Simulation summary

According to ωB97M-V//ωB97X-D3(BJ), gaseous CH3NHNH (remark: not checked against measurements) has an adiabatic ionization energy of 7.00 eV.
According to r2SCAN-D4//ωB97X-D3(BJ), gaseous SnCl3(O2CH) (name: trichloro(formato)tin) (remark: not checked against measurements) has a vertical ionization energy of 10.86 eV, an adiabatic ionization energy (the cation is rearranged) of 10.22 eV, a vertical electron affinity of 1.04 eV, an adiabatic electron affinity of 2.52 eV and an anion vertical detachment energy of 3.72 eV.
According to rev-vdW-DF2, Br on S's site in free-standing monolayer 1T-HfS2 (remark: depends on the cell's size; a lower bound, as the guest's own compounds aren't counted; not checked against measurements) has a formation energy when neutral (Hf-rich, with Br from solid Br) of -2.01 eV and a formation energy when neutral (S-rich, with Br from solid Br) of 0.35 eV.
At the scalar-relativistic r2SCAN level, the isolated neutral W–Pt diatomic system (lowest unrestricted SCF solution located) shows a net number of unpaired spins (0.45 Å apart) of 2, a net number of unpaired spins (0.5 Å apart) of 2, a net number of unpaired spins (0.6 Å apart) of 2, a net number of unpaired spins (0.7 Å apart) of 4, a net number of unpaired spins (0.8 Å apart) of 4 and a net number of unpaired spins (0.9 Å apart) of 4.
According to r2SCAN + T-matrix and Boltzmann transport, Au on Si's site in zinc-blende GeSi in F-43m (ordered model, charge -1, no free-carrier scattering, 1e20 defects/cm³) (remark: this method missed its lab check on dopants that give free carriers; rough, as its electronic state depends on the k-points; the real, disordered material conducts heat much less well; sensitive to a small gap between the defect's levels) has a mean phonon-defect scattering rate from the force-constant change alone (0.5 THz) of 0.13 ns⁻¹, a mean phonon-defect scattering rate from the force-constant change alone (1 THz) of 2.9 ns⁻¹, a mean phonon-defect scattering rate from the force-constant change alone (1.5 THz) of 35 ns⁻¹, a mean phonon-defect scattering rate from the force-constant change alone (2 THz) of 200 ns⁻¹, a mean phonon-defect scattering rate from the force-constant change alone (3 THz) of 110 ns⁻¹ and a mean phonon-defect scattering rate from the force-constant change alone (4 THz) of 76 ns⁻¹.
According to r2SCAN with semicore states, an O atom (bonded to 1 In and 2 Zn at 1.86 to 2.02 Å) in amorphous oxide of In and Zn in the atomic ratio 1:1 (defect-free quenched configuration #1) (remark: such values missed their lab check; a learned potential made the glass) has a quadrupole coupling C_Q of ¹⁷O of 4.16 MHz.
According to ωB97M-V//r2SCAN+rVV10, a neutral Al atom on Ga's site in clean GaAs(110) (1.35 nm² cell) (remark: r2SCAN+rVV10 missed its lab check) has a segregation energy from the sixth atomic layer to the top atomic layer (negative if favourable) of 0.22 eV, a segregation energy from the sixth atomic layer to the second atomic layer (negative if favourable) of -0.03 eV, a segregation energy from the sixth atomic layer to the third atomic layer (negative if favourable) of 0.01 eV and a segregation energy from the sixth atomic layer to the fourth atomic layer (negative if favourable) of 0.00 eV.
According to rev-vdW-DF2, a 3-layer stack of MoS2 in AbA CaC AcA stacking (sites lettered from the bottom, anions in capitals) (remark: not checked against measurements) has a mean electrostatic potential at layer 2's atoms minus layer 1's (from the bottom) of 69.7 mV and a mean electrostatic potential at layer 3's atoms minus layer 2's (from the bottom) of -8.8 mV.